Calculated properties

Within SevenNet-l3i5+D3(BJ) (machine-learned potential), Be1 Hg5 Te6 (space group No. 8) is found to have a VRH shear modulus G of 11.42 GPa, a Hill Young's modulus EH of 31.39 GPa, a ν_VRH of 0.374, a polycrystalline P-wave velocity of 2.745 km/s, a vt (polycrystal) of 1.230 km/s and a θD from the mean sound velocity of 129.3 K.

Co4PtAl5 (space group P4/mmm) was studied in PET-OMat-S (machine-learned potential), where its VRH shear modulus G equals 90.52 GPa, its Hill Young's modulus EH equals 232.1 GPa, its elastic modulus C11 equals 294.9 GPa, its elastic modulus C12 equals 91.40 GPa, its elastic modulus C13 equals 148.1 GPa and its elastic modulus C33 equals 230.2 GPa.

Within Stillinger-Weber (force field), ZnHgSSe (space group Cc) is found to have a VRH shear modulus G of 27.22 GPa, a Hill Young's modulus EH of 72.31 GPa, a max. Γ phonon freq. (computed cell) of 431.7 cm^-1, a mixing enthalpy with respect to I-42d Hg2SSe and I-42d Zn2SSe of 9.627 meV/atom, a ν_VRH of 0.328 and a polycrystalline P-wave velocity of 4.032 km/s.

Within PET-OMat-S (machine-learned potential), Ba4 Bi4 Ca3 Sr1 (space group No. 121) is found to have a VRH shear modulus G of 12.46 GPa, a Hill Young's modulus EH of 31.47 GPa, a max. Γ phonon freq. (computed cell) of 171.7 cm^-1, a mixing enthalpy with respect to P4/nmm BaCaBi and P4/nmm BaSrBi of 3.052 meV/atom, a ν_VRH of 0.262 and a polycrystalline P-wave velocity of 2.686 km/s.

Within PET-OMAD-S (machine-learned potential), Ca1 Ir2 Rh6 Sr3 (space group No. 160) is found to have a VRH shear modulus G of 48.44 GPa, a Hill Young's modulus EH of 129.5 GPa, a max. Γ phonon freq. (computed cell) of 236.0 cm^-1, a mixing enthalpy with respect to R-3m Ca2IrRh3 and R-3m Sr2IrRh3 of 4.583 meV/atom, a ν_VRH of 0.337 and a polycrystalline P-wave velocity of 4.448 km/s.

Within SevenNet-l3i5 (machine-learned potential), Ti3AlO (space group Cmcm) is found to have a VRH shear modulus G of 49.66 GPa, a Hill Young's modulus EH of 132.8 GPa, a ν_VRH of 0.337, a polycrystalline P-wave velocity of 6.762 km/s, a vt (polycrystal) of 3.354 km/s and a θD from the mean sound velocity of 464.6 K.

Within MACE-MPA-0 (machine-learned potential), Al1 In3 La4 Zn4 (space group No. 6) is found to have a VRH shear modulus G of 29.14 GPa, a Hill Young's modulus EH of 73.99 GPa, a max. Γ phonon freq. (computed cell) of 247.2 cm^-1, a mixing enthalpy with respect to C2/m LaZnAl and C2/m LaZnIn of 2.056 meV/atom, a ν_VRH of 0.270 and a polycrystalline P-wave velocity of 3.756 km/s.

Ag2 Al2 S1 Se3 (space group No. 5) was studied in PBEsol, where its VRH shear modulus G equals 17.09 GPa, its Hill Young's modulus EH equals 45.52 GPa, its max. Γ phonon freq. (computed cell) equals 411.8 cm^-1, its mixing enthalpy with respect to I-42d AgAlS2 and I-42d AgAlSe2 equals 2.443 meV/atom, its ν_VRH equals 0.332 and its polycrystalline P-wave velocity equals 3.744 km/s.

TiMo2Al (space group F-43m) was studied in PET-OMat-S (machine-learned potential), where its VRH shear modulus G equals 46.60 GPa, its Hill Young's modulus EH equals 128.3 GPa, its elastic modulus C11 equals 199.2 GPa, its elastic modulus C12 equals 161.4 GPa, its elastic modulus C44 equals 83.86 GPa and its ν_VRH equals 0.377.

Ag1 As1 Li2 S4 (space group No. 121) was studied in PET-MAD-S 1.6 (machine-learned potential), where its VRH shear modulus G equals 14.52 GPa, its Hill Young's modulus EH equals 38.80 GPa, its elastic modulus C11 equals 54.79 GPa, its elastic modulus C12 equals 38.95 GPa, its elastic modulus C13 equals 32.18 GPa and its elastic modulus C33 equals 44.22 GPa.

In1 Sc2 Zr1 (space group No. 139) was studied in MACE-MPA-0 (machine-learned potential), where its VRH shear modulus G equals 35.66 GPa, its Hill Young's modulus EH equals 90.04 GPa, its elastic modulus C11 equals 95.52 GPa, its elastic modulus C12 equals 60.92 GPa, its elastic modulus C13 equals 43.04 GPa and its elastic modulus C33 equals 87.87 GPa.

Ge1 Se4 Sn1 (space group No. 15) was studied in MACE-MPA-0+D3(BJ) (machine-learned potential), where its VRH shear modulus G equals 15.61 GPa, its Hill Young's modulus EH equals 39.41 GPa and its ν_VRH equals 0.263.